When ordered PtBr0.5Cl0.5 in R3m is calculated with r²SCAN+rVV10, the V_zz(Br) is -2.06 ×10²¹ V/m², the EFG asymmetry (Br) is 0.00, the Br quadrupolar coupling magnitude is 15.4 MHz, the position of the highest-frequency peak in the bromine NQR spectrum is 7.69 MHz, the V_zz(Cl) is -3.40 ×10²¹ V/m² and the EFG asymmetry (Cl) is 0.00.
We ran r²SCAN+U on Ac2FeIrO8 in P-1 and found that its shortest Fe–O bond length is 1.80 Å, its shortest Ir–O bond length is 1.90 Å and its shortest Ac–O bond length is 2.47 Å.
We ran DFT (r2SCAN) on Ru2HfGe in Fm-3m and found that its Ge 4p PDOS per atom integrated over occupied states is 2.7 and its E_F-referenced center of mass of the occupied Ge 4p partial DOS is -5.06 eV.
When Hf4AlGe7 in I-4m2 is calculated with DFT (r2SCAN), the free-carrier plasma frequency is 2.77 eV, the r.m.s. Fermi speed is 5.53 ×10⁵ m/s, the ρ_0 × λ is 38.0 ×10⁻¹⁶ Ω m², the minimum plasma frequency is 1.85 eV, the ħω_p (max) is 3.13 eV and the ρλ product along the best axis is 30.1 ×10⁻¹⁶ Ω m².
We ran DFT (r2SCAN) on La5Cu4P4O4Cl2 in I4/mmm and found that its unscreened free-electron (Drude) plasma energy is 2.09 eV, its smallest principal Drude plasma energy ħω_p is 0.03 eV, its lowest volume plasmon energy E_p is 0.91 eV, its width Δ(ħω) of the transparency band above the plasmon is 0.29 eV, its fraction of incident sunlight absorbed by an opaque specimen is 67 % and its luminous transmittance T_lum for a 10 nm thin film is 45 %.
We ran DFT (r2SCAN) on Hf2NbCo in P4/mmm and found that its DOS at the Fermi level (SOC included) is 0.78 per eV per atom and its cohesive energy per atom with spin-orbit coupling (SOC) is 5.90 eV per atom.
We ran DFT (r2SCAN) on YScMg14 in P4/mmm and found that its 450 nm reflectance is 71 %, its 550 nm reflectance is 74 %, its 633 nm reflectance is 77 % and its 650 nm reflectance is 77 %.
We ran hybrid DFT (HSE06) on MoOI2 in C2/m and found that its theoretical energy band gap is 0.00 eV.
When SrRu4Sn6 in I-42m is calculated with DFT (r2SCAN), the ε″ (interband, 3 eV) is 19 and the ε″ (interband, 5 eV) is 9.9.
We ran DFT (r2SCAN) on Sr2PdSi3 in Fmmm and found that its resistivity–mean free path product along the worst axis is 63.7 ×10⁻¹⁶ Ω m².
When Heusler Cu2HfAl in Fm-3m is calculated with DFT (r2SCAN), the volume-normalized absorption cross section of a small nanosphere in water (400–700 nm) is 17 μm²/μm³ and the volume-normalized absorption cross section of a small nanosphere in water (700–1350 nm) is 7.4 μm²/μm³.
When RbCuPdSe5 in P2_1/m is calculated with hybrid DFT (HSE06), the theoretical energy band gap is 1.77 eV.